First-principles data

r²SCAN+rVV10 gives an otherwise bare amorphous HfO₂ slab carrying 2.5 adsorbed HCl per nm² (in-plane supercell area: 1.20 nm2) (remark: a rebuilt layer, which a real surface needn't reach; from a provisional projection; one patch of a glass that a learned potential made) a mean Cl-Hf ICOHP (added Cl bonded to 2 Hf) of -2.91 eV and a mean Cl-Hf bond order ICOBI (added Cl bonded to 2 Hf) of 0.44.